PbSnS2 (R-3m), (10-10) surface, 7.3 Å film / DFT (PBEsol) / ionization energy 5.1 eV
tetragonal Al5 As3 P2 (I-4m2, No. 119), (100) surface plane, 4.0 Å thick layer / WC / ionization energy 5.6 eV
rocksalt calcium selenide, (001) surface plane, 14.7 Å thick layer / DFT-LDA / ionization energy 5.1 eV
GaAlN2, (11-20) film, about 8 Å thick, with B for the outermost Ga / DFT (PBE) / ionization energy 5.3 eV
InGaN2 (P3m1), (11-20) surface, 8.4 Å film / PBE+D3(BJ) / ionization energy 5.4 eV
monoclinic Ge2 O6 Ti1 (C2, No. 5), (001) surface plane, 11.7 Å thick layer / revTPSS / ionization energy 8.3 eV
trigonal lithium hexafluorohafnate (Li2HfF6) (P-31m, No. 162), (10-10) surface plane, 12.9 Å thick layer / DFT (PBE) / ionization energy 8.6 eV
trigonal Al1 As1 P1 Tl1 (P3m1, No. 156), (11-20) surface plane, 12.3 Å thick layer / WC / ionization energy 4.7 eV
cesium iodide (CsI), (110)-oriented film, ~11 Å thick / DFT-LDA / ionization energy 5.4 eV
bulk Janus 3R-MoSSe, 2D form, 1 monolayer / PBE+D3(BJ) (remark: doubtful) / ionization energy 6.0 eV
monoclinic H2 Li1 O2 P1 (C2/m, No. 12), 2D form, 1 monolayer / DFT-LDA / ionization energy 6.4 eV
orthorhombic As4 Sr3 (Fdd2, No. 43), (010) surface plane, 8.9 Å thick layer / PBE+D3(BJ) / ionization energy 3.3 eV